a learned potential, on slabs that it relaxed and DFT didn't run on NaPO2NH (#148), face: (0 0 1) finished: weighted surface energy ⟨γ⟩ from the Wulff construction (slabs optimised with an ML potential, not with DFT) = 0.46 J m⁻², Wulff area fraction of the main facet family from slabs relaxed with a machine-learning potential but not with DFT = 50 %, Wulff shape flatness (MLIP-relaxed slabs, no DFT relaxation) = 1, equilibrium morphology elongation (slabs optimised with an ML potential, not with DFT) = 1.27, ECS sphericity from MLFF-relaxed slabs without DFT relaxation = 0.91, A({001})/A_total in the Wulff construction (slabs relaxed by MLIP only, not DFT) = 0.00 %
a learned potential, on slabs that it relaxed and DFT didn't run on α-SrSiO3 (#15) finished: weighted surface energy ⟨γ⟩ from the Wulff construction (slabs optimised with an ML potential, not with DFT) = 0.95 J m⁻², Wulff area fraction of the main facet family from slabs relaxed with a machine-learning potential but not with DFT = 25 %, Wulff shape flatness (MLIP-relaxed slabs, no DFT relaxation) = 1.09, equilibrium morphology elongation (slabs optimised with an ML potential, not with DFT) = 1.356, ECS sphericity from MLFF-relaxed slabs without DFT relaxation = 0.91
a learned potential, on slabs that it relaxed and DFT didn't run on Y5Mo2O12 (#12), face: (0 0 1) finished: weighted surface energy ⟨γ⟩ from the Wulff construction (slabs optimised with an ML potential, not with DFT) = 1.34 J m⁻², Wulff area fraction of the main facet family from slabs relaxed with a machine-learning potential but not with DFT = 52 %, Wulff shape flatness (MLIP-relaxed slabs, no DFT relaxation) = 1.17, equilibrium morphology elongation (slabs optimised with an ML potential, not with DFT) = 1.16, ECS sphericity from MLFF-relaxed slabs without DFT relaxation = 0.90, A({001})/A_total in the Wulff construction (slabs relaxed by MLIP only, not DFT) = 0.00 %
a learned potential, on slabs that it relaxed and DFT didn't run on MnBO3 (#15) finished: weighted surface energy ⟨γ⟩ from the Wulff construction (slabs optimised with an ML potential, not with DFT) = 0.83 J m⁻², Wulff area fraction of the main facet family from slabs relaxed with a machine-learning potential but not with DFT = 49 %, Wulff shape flatness (MLIP-relaxed slabs, no DFT relaxation) = 1.7, equilibrium morphology elongation (slabs optimised with an ML potential, not with DFT) = 1.08, ECS sphericity from MLFF-relaxed slabs without DFT relaxation = 0.798
a learned potential, on slabs that it relaxed and DFT didn't run on FeAlTiO5 (#8) finished: weighted surface energy ⟨γ⟩ from the Wulff construction (slabs optimised with an ML potential, not with DFT) = 1.18 J m⁻², Wulff area fraction of the main facet family from slabs relaxed with a machine-learning potential but not with DFT = 34 %, Wulff shape flatness (MLIP-relaxed slabs, no DFT relaxation) = 1.09, equilibrium morphology elongation (slabs optimised with an ML potential, not with DFT) = 1.26, ECS sphericity from MLFF-relaxed slabs without DFT relaxation = 0.89
a learned potential, on slabs that it relaxed and DFT didn't run on AuTi5N4 (#166) finished: weighted surface energy ⟨γ⟩ from the Wulff construction (slabs optimised with an ML potential, not with DFT) = 1.89 J m⁻², Wulff area fraction of the main facet family from slabs relaxed with a machine-learning potential but not with DFT = 82.4 %, Wulff shape flatness (MLIP-relaxed slabs, no DFT relaxation) = 1.03, equilibrium morphology elongation (slabs optimised with an ML potential, not with DFT) = 1, ECS sphericity from MLFF-relaxed slabs without DFT relaxation = 0.84
a learned potential, on slabs that it relaxed and DFT didn't run on SrSi4O9 (P-6c2), face: (1 1 2) finished: weighted surface energy ⟨γ⟩ from the Wulff construction (slabs optimised with an ML potential, not with DFT) = 1.57 J m⁻², Wulff area fraction of the main facet family from slabs relaxed with a machine-learning potential but not with DFT = 57 %, Wulff shape flatness (MLIP-relaxed slabs, no DFT relaxation) = 1.11, equilibrium morphology elongation (slabs optimised with an ML potential, not with DFT) = 1, ECS sphericity from MLFF-relaxed slabs without DFT relaxation = 0.94, A({112})/A_total in the Wulff construction (slabs relaxed by MLIP only, not DFT) = 0.00 %
a learned potential, on slabs that it relaxed and DFT didn't run on yavapaiite-type BaGe(PO4)2 (C2/m) finished: weighted surface energy ⟨γ⟩ from the Wulff construction (slabs optimised with an ML potential, not with DFT) = 0.87 J m⁻², Wulff area fraction of the main facet family from slabs relaxed with a machine-learning potential but not with DFT = 56 %, Wulff shape flatness (MLIP-relaxed slabs, no DFT relaxation) = 1.317, equilibrium morphology elongation (slabs optimised with an ML potential, not with DFT) = 1.09, ECS sphericity from MLFF-relaxed slabs without DFT relaxation = 0.86
a learned potential, on slabs that it relaxed and DFT didn't run on Na4HfSe4 (#137), face: (0 0 1) finished: weighted surface energy ⟨γ⟩ from the Wulff construction (slabs optimised with an ML potential, not with DFT) = 0.30 J m⁻², Wulff area fraction of the main facet family from slabs relaxed with a machine-learning potential but not with DFT = 71 %, Wulff shape flatness (MLIP-relaxed slabs, no DFT relaxation) = 1, equilibrium morphology elongation (slabs optimised with an ML potential, not with DFT) = 1.78, ECS sphericity from MLFF-relaxed slabs without DFT relaxation = 0.83, A({001})/A_total in the Wulff construction (slabs relaxed by MLIP only, not DFT) = 0.00 %
a learned potential, on slabs that it relaxed and DFT didn't run on MgCd7O8 (#156) finished: weighted surface energy ⟨γ⟩ from the Wulff construction (slabs optimised with an ML potential, not with DFT) = 1.18 J m⁻², Wulff area fraction of the main facet family from slabs relaxed with a machine-learning potential but not with DFT = 41 %, Wulff shape flatness (MLIP-relaxed slabs, no DFT relaxation) = 1, equilibrium morphology elongation (slabs optimised with an ML potential, not with DFT) = 1.3, ECS sphericity from MLFF-relaxed slabs without DFT relaxation = 0.939
a learned potential, on slabs that it relaxed and DFT didn't run on Mg2ZnS3 (#36) finished: weighted surface energy ⟨γ⟩ from the Wulff construction (slabs optimised with an ML potential, not with DFT) = 0.75 J m⁻², Wulff area fraction of the main facet family from slabs relaxed with a machine-learning potential but not with DFT = 26 %, Wulff shape flatness (MLIP-relaxed slabs, no DFT relaxation) = 1, equilibrium morphology elongation (slabs optimised with an ML potential, not with DFT) = 1.54, ECS sphericity from MLFF-relaxed slabs without DFT relaxation = 0.92
a learned potential, on slabs that it relaxed and DFT didn't run on La3BiO6 (R-3) finished: weighted surface energy ⟨γ⟩ from the Wulff construction (slabs optimised with an ML potential, not with DFT) = 0.894 J m⁻², Wulff area fraction of the main facet family from slabs relaxed with a machine-learning potential but not with DFT = 36 %, Wulff shape flatness (MLIP-relaxed slabs, no DFT relaxation) = 1.08, equilibrium morphology elongation (slabs optimised with an ML potential, not with DFT) = 1, ECS sphericity from MLFF-relaxed slabs without DFT relaxation = 0.94
a learned potential, on slabs that it relaxed and DFT didn't run on beta′-MoO3 finished: weighted surface energy ⟨γ⟩ from the Wulff construction (slabs optimised with an ML potential, not with DFT) = 0.51 J m⁻², Wulff area fraction of the main facet family from slabs relaxed with a machine-learning potential but not with DFT = 30 %, Wulff shape flatness (MLIP-relaxed slabs, no DFT relaxation) = 1.11, equilibrium morphology elongation (slabs optimised with an ML potential, not with DFT) = 1.04, ECS sphericity from MLFF-relaxed slabs without DFT relaxation = 0.85
a learned potential, on slabs that it relaxed and DFT didn't run on Ga2Si2O7 (#14) finished: weighted surface energy ⟨γ⟩ from the Wulff construction (slabs optimised with an ML potential, not with DFT) = 1.16 J m⁻², Wulff area fraction of the main facet family from slabs relaxed with a machine-learning potential but not with DFT = 41 %, Wulff shape flatness (MLIP-relaxed slabs, no DFT relaxation) = 1.36, equilibrium morphology elongation (slabs optimised with an ML potential, not with DFT) = 1.05, ECS sphericity from MLFF-relaxed slabs without DFT relaxation = 0.858
a learned potential, on slabs that it relaxed and DFT didn't run on C5N6 (#154) finished: weighted surface energy ⟨γ⟩ from the Wulff construction (slabs optimised with an ML potential, not with DFT) = 0.13 J m⁻², Wulff area fraction of the main facet family from slabs relaxed with a machine-learning potential but not with DFT = 35 %, Wulff shape flatness (MLIP-relaxed slabs, no DFT relaxation) = 1, equilibrium morphology elongation (slabs optimised with an ML potential, not with DFT) = 1.27, ECS sphericity from MLFF-relaxed slabs without DFT relaxation = 0.944
a learned potential, on slabs that it relaxed and DFT didn't run on ScHf3Si4 (#25) finished: weighted surface energy ⟨γ⟩ from the Wulff construction (slabs optimised with an ML potential, not with DFT) = 1.88 J m⁻², Wulff area fraction of the main facet family from slabs relaxed with a machine-learning potential but not with DFT = 56.1 %, Wulff shape flatness (MLIP-relaxed slabs, no DFT relaxation) = 1.08, equilibrium morphology elongation (slabs optimised with an ML potential, not with DFT) = 1.09, ECS sphericity from MLFF-relaxed slabs without DFT relaxation = 0.91
a learned potential, on slabs that it relaxed and DFT didn't run on SrCuO2 (Cmcm) finished: weighted surface energy ⟨γ⟩ from the Wulff construction (slabs optimised with an ML potential, not with DFT) = 0.89 J m⁻², Wulff area fraction of the main facet family from slabs relaxed with a machine-learning potential but not with DFT = 48 %, Wulff shape flatness (MLIP-relaxed slabs, no DFT relaxation) = 1.001, equilibrium morphology elongation (slabs optimised with an ML potential, not with DFT) = 1.1, ECS sphericity from MLFF-relaxed slabs without DFT relaxation = 0.88
a learned potential, on slabs that it relaxed and DFT didn't run on BiIn3Te2 (I4/mmm) finished: weighted surface energy ⟨γ⟩ from the Wulff construction (slabs optimised with an ML potential, not with DFT) = 0.43 J m⁻², Wulff area fraction of the main facet family from slabs relaxed with a machine-learning potential but not with DFT = 46 %, Wulff shape flatness (MLIP-relaxed slabs, no DFT relaxation) = 1, equilibrium morphology elongation (slabs optimised with an ML potential, not with DFT) = 1, ECS sphericity from MLFF-relaxed slabs without DFT relaxation = 0.906
a learned potential, on slabs that it relaxed and DFT didn't run on TmCoSi (#129) finished: weighted surface energy ⟨γ⟩ from the Wulff construction (slabs optimised with an ML potential, not with DFT) = 1.59 J m⁻², Wulff area fraction of the main facet family from slabs relaxed with a machine-learning potential but not with DFT = 36 %, Wulff shape flatness (MLIP-relaxed slabs, no DFT relaxation) = 1.649, equilibrium morphology elongation (slabs optimised with an ML potential, not with DFT) = 1, ECS sphericity from MLFF-relaxed slabs without DFT relaxation = 0.90
a learned potential, on slabs that it relaxed and DFT didn't run on Ba3Hf2O7 (#139) finished: weighted surface energy ⟨γ⟩ from the Wulff construction (slabs optimised with an ML potential, not with DFT) = 1.02 J m⁻², Wulff area fraction of the main facet family from slabs relaxed with a machine-learning potential but not with DFT = 46 %, Wulff shape flatness (MLIP-relaxed slabs, no DFT relaxation) = 1.69, equilibrium morphology elongation (slabs optimised with an ML potential, not with DFT) = 1, ECS sphericity from MLFF-relaxed slabs without DFT relaxation = 0.839
a learned potential, on slabs that it relaxed and DFT didn't run on La2Ni3 (Cmce) finished: weighted surface energy ⟨γ⟩ from the Wulff construction (slabs optimised with an ML potential, not with DFT) = 1.29 J m⁻², Wulff area fraction of the main facet family from slabs relaxed with a machine-learning potential but not with DFT = 24 %, Wulff shape flatness (MLIP-relaxed slabs, no DFT relaxation) = 1.097, equilibrium morphology elongation (slabs optimised with an ML potential, not with DFT) = 1.1, ECS sphericity from MLFF-relaxed slabs without DFT relaxation = 0.97
a learned potential, on slabs that it relaxed and DFT didn't run on Ba2VS4 (#11) finished: weighted surface energy ⟨γ⟩ from the Wulff construction (slabs optimised with an ML potential, not with DFT) = 0.445 J m⁻², Wulff area fraction of the main facet family from slabs relaxed with a machine-learning potential but not with DFT = 34 %, Wulff shape flatness (MLIP-relaxed slabs, no DFT relaxation) = 1.03, equilibrium morphology elongation (slabs optimised with an ML potential, not with DFT) = 1.08, ECS sphericity from MLFF-relaxed slabs without DFT relaxation = 0.88
a learned potential, on slabs that it relaxed and DFT didn't run on Sc3Ir2In3 (#189) finished: weighted surface energy ⟨γ⟩ from the Wulff construction (slabs optimised with an ML potential, not with DFT) = 1.54 J m⁻², Wulff area fraction of the main facet family from slabs relaxed with a machine-learning potential but not with DFT = 43 %, Wulff shape flatness (MLIP-relaxed slabs, no DFT relaxation) = 1, equilibrium morphology elongation (slabs optimised with an ML potential, not with DFT) = 1.04, ECS sphericity from MLFF-relaxed slabs without DFT relaxation = 0.95
a learned potential, on slabs that it relaxed and DFT didn't run on alpha-Sr2Cu(BO3)2 finished: weighted surface energy ⟨γ⟩ from the Wulff construction (slabs optimised with an ML potential, not with DFT) = 0.97 J m⁻², Wulff area fraction of the main facet family from slabs relaxed with a machine-learning potential but not with DFT = 22 %, Wulff shape flatness (MLIP-relaxed slabs, no DFT relaxation) = 1.14, equilibrium morphology elongation (slabs optimised with an ML potential, not with DFT) = 1.2, ECS sphericity from MLFF-relaxed slabs without DFT relaxation = 0.93